Calculated properties

Formula; Space group; Method; Remark; Formation energy per atom [eV per atom]
CdRbSbCl6; No. 149; rSCAN; doubtful: it includes the strain energy of another functional's geometry; -1.4
La6IrSn2; P-62m; PBEsol; -; -0.6
MgCo4Ge6; I-42m; HSE06; doubtful: it includes the strain energy of another functional's geometry; -0.1
ordered Zr2.5Ti0.5Pd5; No. 107; PBEsol; -; -0.7
CABB double perovskite; -; r²SCAN; -; -1.4
intermetallic BaSr2Zn; No. 123; HSE06; doubtful: it includes the strain energy of another functional's geometry; 0.0
Sc2ZrN3 (scandium zirconium nitride); No. 164; PBEsol; -; -2.1
ScSn2Ge (scandium tin germanide); No. 63; HSE06; doubtful: it includes the strain energy of another functional's geometry; -0.3
FeCu4SeS3; Cm; r²SCAN; -; -0.4
AlSiS3; No. 162; PET-OMAD-S+D3(BJ) (machine-learned potential); -; -1.0
SrCa5Ni3Si9 (strontium calcium nickel silicide); No. 38; SevenNet-l3i5 (machine-learned potential); -; -0.5
intermetallic Rh4CuNi3Al4; No. 38; r²SCAN; -; -0.3